reaction CH3C(CH2)OH* + O* → CH3C(CH)OH* + OH* on the Ru(0001) surface by harmonic transition-state theory on r2SCAN+rVV10//rev-vdW-DF2 (remark: the same calculation in rev-vdW-DF2 missed its lab check on barriers) => log10(kf/s⁻¹) at 200 °C, per site at unit coverages -0.9, log10(kf/s⁻¹) at 300 °C, per site at unit coverages 1.6, log10(kf/s⁻¹) at 400 °C, per site at unit coverages 3.4, log10 kb (s⁻¹ per site, unit coverages) at 300 °C 4.0
the reaction N2H4* + Br* → NH2NH* + HBr* on Mo(110) by harmonic transition-state theory on RPBE//rev-vdW-DF2 (remark: only an estimate, as no saddle converged) => log10(kf/s⁻¹) at 200 °C, per site at unit coverages -4.4, log10(kf/s⁻¹) at 300 °C, per site at unit coverages -1.3, log10(kf/s⁻¹) at 400 °C, per site at unit coverages 0.9, log10 kb (s⁻¹ per site, unit coverages) at 300 °C 9.1
the reaction CHNH* → CH* + NH* on Si-terminated PtSi(011) (axes b < a < c) by harmonic transition-state theory on r2SCAN+rVV10//rev-vdW-DF2 (remark: the same calculation in rev-vdW-DF2 missed its lab check on barriers) => log10 of the forward rate coefficient in s⁻¹ at 200 °C -10.4, log10 of the forward rate coefficient in s⁻¹ at 300 °C -6.3, log10 of the forward rate coefficient in s⁻¹ at 400 °C -3.4
dissociation of adsorbed cyclo[CCHCH2CHCHCH] into cyclo[CCHCHCHCHCH]* and H* on Co(0001) by harmonic transition-state theory on rev-vdW-DF2 (remark: this method missed its lab check on barriers) => log10 of the forward rate coefficient in s⁻¹ at 200 °C 8.0, log10 of the forward rate coefficient in s⁻¹ at 300 °C 8.9, log10 of the forward rate coefficient in s⁻¹ at 400 °C 9.5, log10 kb (s⁻¹ per site, unit coverages) at 300 °C 3.5